First-principles data

PBE+D3 run on orthorhombic Na₂Mg₂GeSe (#25) finished: N(E) within ~0.2 eV of E_F = 0.241 states/eV per atom
rev-vdW-DF2 run on hexagonal ScNbN₂Br₂ (#187), on the lattice of ScNbN2I2 finished: N(E) within ~0.2 eV of E_F = 0.858 states/eV per atom
r²SCAN+rVV10 run on rhombohedral TaV₃N₄ (#166) finished: N(E) within ~0.2 eV of E_F = 0.732 states/eV per atom
PBE run on rhombohedral lithium osmate (#167), -0.75% biaxial strain in the (0001) plane finished: N(E) within ~0.2 eV of E_F = 0.557 states/eV per atom, E_strained − E_unstrained = 1.167 meV/atom, average in-plane stress (tensile positive) = -2.160 GPa
PBE+D3(BJ) run on cubic SrGa₃ (#221) (remark: doubtful) finished: N(E) within ~0.2 eV of E_F = 0.507 states/eV per atom, mean carrier speed at the Fermi energy = 7.832 10⁵ m/s
vdW-DF2 run on HfSnSe₄, 2D sheet finished: N(E) within ~0.2 eV of E_F = 0.193 states/eV per atom
r2SCAN run on orthorhombic Sr₂RuO₂S₂ (#44) finished: N(E) within ~0.2 eV of E_F = 0.421 states/eV per atom
PBE run on TiV2WN4 (Pmm2), +1.6% biaxial strain in the (001) plane, other dimensions held finished: N(E) within ~0.2 eV of E_F = 0.138 states/eV per atom, E_strained − E_unstrained = 11.84 meV/atom, average in-plane stress (tensile positive) = 12.51 GPa
PBEsol run on monoclinic ordered Ga₀.₅Al₀.₅ (#12), +3% biaxial strain in the (001) plane, other dimensions held (remark: doubtful: the k-mesh, or the interpolation on it, may be too coarse) finished: N(E) within ~0.2 eV of E_F = 0.394 states/eV per atom
revTPSS run on hexagonal hafnium trichloride (#193), at 0.5 GPa (remark: doubtful) finished: N(E) within ~0.2 eV of E_F = 0.358 states/eV per atom
optB86b-vdW run on Sn2BiNbO6 (P4/mmm) finished: N(E) within ~0.2 eV of E_F = 0.237 states/eV per atom
LDA run on NiPb3P4 (I-42m) finished: N(E) within ~0.2 eV of E_F = 0.233 states/eV per atom